Rh_Si in diamond cubic silicon (charge 0, spin 1/2, about C3v symmetry, nucleus: Rh with 4 Si at 2.30 to 2.34 Å, part of the defect, 2.34 Å from the atom with the most spin) was studied in r2SCAN on HSE06 geometries (remark: transition-metal guests' couplings missed their lab check; sensitive to the k-mesh; the orbital term is left out, and may be large), where its isotropic ¹⁰³Rh hyperfine coupling a equals 1.91 MHz and its axial ¹⁰³Rh hyperfine coupling b (A∥ = a + 2b) equals -16.5 MHz.